Simulation summary

We ran r2SCAN on the Br_Se defect (5-fold site) in BaBiSe3 in P-1 (1/18 substitution) and found that its a-axis lattice constant is 6.000 Å, its unit-cell parameter b is 8.029 Å, its c is 8.169 Å, its mean distance between the dopant and its 5 nearest neighbours is 3.317 Å and its per-atom volume change ΔV/V0 is -0.431 %.
We ran r2SCAN on the Mn_Co defect in IrCo2Ni in P4/mmm (dopant: Mn, 25%) and found that its density of states within about 0.4 eV of the Fermi energy is 0.930 states/eV per atom, its spin polarization ratio near the Fermi energy is -16.52 %, its net spin magnetic moment per cell is 11.66 Bohr magnetons and its largest on-site spin moment is 3.505 Bohr magnetons.